Crystal  Space group  System  Theory  Remark  Result
gaseous IrH(PF3)4  -  name: hydridotetrakis(trifluorophosphine)iridium  binary-encounter-Bethe (BEB) theory on G0W0 levels//ωB97X-D3(BJ)  not checked against measurements  peak electron-impact TICS 29.4 Å²; peak position of the electron-impact ionization cross section 103 eV
a single Sb adatom at a close-packed step of fcc Co(100)  -  -  RPBE  -  closest Co contact distance at the base of the step 2.65 Å; Bader atomic charge at the step foot -0.04 e; Hirshfeld spin moment, absolute value, at the step's foot 0.07 μB
interstitial O defect in the near-interface region of an amorphous HfO2/monolayer MoS2 stack  -  3.7 Å into the amorphous HfO2 from interface 2, bonded to 1 Hf + 1 O at charge +1, bonded to 3 Hf at charge -2  TASK  one site in one model; one charge is only metastable; the glass itself may hold the carrier; the defect moves or rebonds away from this site; its depth differs with its charge; the same calculation in HSE06 missed its lab check  E_t − E_V (+1/0, ML MoS2) -0.65 eV
GaSb (F-43m) with a substitutional silicon concentration of 1.1×10²¹ cm⁻³ (6.25% of the antimony sublattice)  -  periodic array of neutral dopants, at the undoped r2SCAN+rVV10 lattice, no spin-orbit coupling  HSE06 on r²SCAN geometries  not checked against measurements  energy of the L-point electron valley measured from the conduction-band edge, without doping 0.178 eV; change in L-valley energy upon doping, measured from the conduction band edge -0.017 eV; energy separation of the Δ valley at 0.81 ΓX from the conduction band edge in the undoped material 0.527 eV; change with doping in the height above the conduction band edge of the valley lying 0.81 of the way from Γ to X -0.025 eV
wet-chemical oxidation by aqueous ClO⁻ of the Si-Si bond of SiHF-Si on a Si(100)-like edge of a 10-atom Si cage cluster passivated with H  -  3 further explicit waters, etchant at 1 mol/L, an alternative to the lowest path found, one-step oxidation  LC-ωPBE-D3(BJ)/SMD//B3LYP-D4  this method missed its lab check; only the oxidant's O transfer was searched, and its Cl transfer may be much faster  activation free energy at 25 °C (largest rise from the reactants or any earlier minimum) 46.2 kJ mol⁻¹
monoclinic ZrO2  P21/c  Ni on Zr's site, net spin 2 μB at charge 0 and 1 μB at charge -1  r²SCAN + one-dimensional multiphonon theory with HSE06 coupling  the same atoms are lower as another defect; the spin is unsure; the host also self-traps holes; from an extrapolated curve; near or past the s-wave limit, so it only shows fast capture; such values missed their lab check badly, and real capture can be far faster  σ_p (direct multiphonon, 300 K, q = -1) 1.8e-14 cm²
amorphous In-Ga-Zn oxide (In:Ga:Zn = 2:1:2)  -  Zn atom (bonded to 5 O at 1.97 to 2.23 Å), defect-free, quenched sample 6  r²SCAN with semicore states  such values missed their lab check; a learned potential made the glass  ⁶⁷Zn quadrupole coupling C_Q (eQV_zz/h) -20.0 MHz
V_O + S near the interface of a-SiO2 on a-InGaZnO4  -  0.8 Å into the amorphous InGaZnO4 from interface 1  HSE06  one site in one model; a lower structure may be missing; includes a wider rearrangement of the stack; not checked against measurements  energy gain on capture of a free S atom (positive if bound) without change of the charge state +2 2.12 eV
low quartz (silica)  -  pair made of Li at an interstitial site and O-site C, charge 0, spin 1/2, about C1 symmetry, nucleus: Si with 3 O at 1.61 to 1.62 Å and 1 C at 1.83 Å, 1.83 Å from the atom with the most spin  r²SCAN on HSE06 geometries  the isotropic part lacks core polarization  isotropic HFCC of ²⁹Si 46.7 MHz; ²⁹Si anisotropic hyperfine parameter b (with A∥ = a + 2b) -1.26 MHz
Al6Re  #63  rearranged defect that replaces one Al with Cl  r²SCAN + defect scattering theory  not checked against measurements; only the initial slope, as a whole at.% may add far less; less reliable, as a host atom has left its site  direction-averaged residual resistivity per atomic percent in the dilute limit 66.6 μΩ cm per at.%; Δρ_0,a/c in the dilute limit 107 μΩ cm per at.%; residual resistivity increase per at.% of defects along [010], dilute limit 47.0 μΩ cm per at.%; c-axis residual resistivity per atomic percent in the dilute limit 45.4 μΩ cm per at.%
SiHCl3 adsorbed on Ru/Si-terminated CsCl-type RuSi(110) precovered with 16.5 Ru per nm²  -  0.97 nm² cell  rev-vdW-DF2  the program warned about an electronic state; an adsorbed state may be short-lived; it may split as it lands  shortest interfacial Cl–Ru bond, adsorbate Cl to surface Ru 2.50 Å; longest Cl–Si bond in the adsorbed species 2.08 Å; Si–H bond distance in the adsorbate 1.48 Å
gas-phase reaction Al(C2H5)(CH3O)2 + CH3OH → Al(CH3O)3 + C2H6  -  -  ωB97M-V//ωB97X-D3(BJ)  this method missed its lab check on activation energies  enthalpy barrier at 298 K with respect to the free reactants on the singlet potential energy surface -12.8 kJ mol⁻¹